Crystal	Symmetry	Case	Functional	Independent-particle refractive index in the long-wavelength limit	Independent-particle birefringence Δn in the long-wavelength limit	measured
rhombohedral NaAsF6	-	gap: HSE06, wavelength: 589, thickness: 500	r2SCAN with independent particles and HSE06's gap, at long wavelengths	1.37	0.000	-
AcCl3	P63/m	gap: HSE06, wavelength: 589, thickness: 500	r2SCAN with independent particles and HSE06's gap, at long wavelengths	1.82	0.030	-
KHgScS3	P21/m	gap: HSE06, wavelength: 589, thickness: 500	r2SCAN+rVV10 with independent particles and HSE06's gap, at long wavelengths	2.33	0.453	-
Sb2As2Se5I2	C2	gap: HSE06, wavelength: 589, thickness: 500	r2SCAN+rVV10 with independent particles and HSE06's gap, at long wavelengths	3.15	0.394	-
SrHg(SCN)4	I222	gap: HSE06, wavelength: 589, thickness: 500	r2SCAN with independent particles and HSE06's gap, at long wavelengths	1.93	0.519	-
RbB5C	Pm	gap: G0W0, wavelength: 1550, thickness: 500	r2SCAN with independent particles and G0W0's gap, at long wavelengths	2.40	0.021	-
KBr2Cl	P2/m	gap: HSE06, wavelength: 589, thickness: 500	r2SCAN+rVV10 with independent particles and HSE06's gap, at long wavelengths	2.03	1.223	-
CuAlSi2As4	I-4	gap: HSE06, wavelength: 589, thickness: 500	r2SCAN with independent particles and HSE06's gap, at long wavelengths	3.35	0.042	-
CaSnS2	I41/amd	gap: own, wavelength: 589, thickness: 500	r2SCAN with independent particles and r2SCAN+rVV10's gap, at long wavelengths	3.66	1.116	-
KAuTe	Pmma	gap: HSE06, wavelength: 589, thickness: 500	r2SCAN+rVV10 with independent particles and HSE06's gap, at long wavelengths	2.41	0.702	-
Cs2VOF5	I4mm	gap: HSE06, wavelength: 589, thickness: 500	PBEsol with independent particles and HSE06's gap, at long wavelengths	1.63	0.117	-
KN3	C2/m	gap: HSE06, wavelength: 589, thickness: 500	r2SCAN+rVV10 with independent particles and HSE06's gap, at long wavelengths	1.76	0.783	KN3 (I4/mcm): size of the birefringence 0.14 (at 589 nm, approximate value)
KAgI2	Cmc21	gap: HSE06, wavelength: 589, thickness: 500	r2SCAN+rVV10 with independent particles and HSE06's gap, at long wavelengths	1.98	0.025	-
BiInSe2I	R3m	gap: HSE06, wavelength: 589, thickness: 500	r2SCAN+rVV10 with independent particles and HSE06's gap, at long wavelengths	3.02	0.033	-
K2Lu2HfO6	C2/m	gap: HSE06, wavelength: 589, thickness: 500	r2SCAN+rVV10 with independent particles and HSE06's gap, at long wavelengths	1.80	0.098	-
CsCaTaO4	R-3	gap: HSE06, wavelength: 589, thickness: 500	r2SCAN with independent particles and HSE06's gap, at long wavelengths	1.70	0.028	-
Cs2Sn2S5	P-43m	gap: G0W0, wavelength: 589, thickness: 500	r2SCAN+rVV10 with independent particles and G0W0's gap, at long wavelengths	1.87	0.000	-
LiBeAs	P4/nmm	gap: HSE06, wavelength: 589, thickness: 500	r2SCAN with independent particles and HSE06's gap, at long wavelengths	2.90	0.131	-
NaTaO3	R-3	gap: HSE06, wavelength: 589, thickness: 500	r2SCAN with independent particles and HSE06's gap, at long wavelengths	1.89	0.136	-
Tl2PtBr4	I4/mmm	gap: HSE06, wavelength: 589, thickness: 500	r2SCAN with independent particles and HSE06's gap, at long wavelengths	2.09	0.151	-
YTeCl	P4/nmm	gap: HSE06, wavelength: 589, thickness: 500	r2SCAN with independent particles and HSE06's gap, at long wavelengths	2.84	0.198	-
KYHgTe3	Cmcm	gap: own, wavelength: 2000, thickness: 500	r2SCAN+rVV10 with independent particles and r2SCAN+rVV10's gap, at long wavelengths	2.86	0.219	-
InGa2Se3	Cm	gap: HSE06, wavelength: 589, thickness: 500	r2SCAN with independent particles and HSE06's gap, at long wavelengths	2.64	0.051	-
Rb2ZrTe2Se	Cmc21	gap: HSE06, wavelength: 589, thickness: 500	r2SCAN+rVV10 with independent particles and HSE06's gap, at long wavelengths	2.32	0.341	-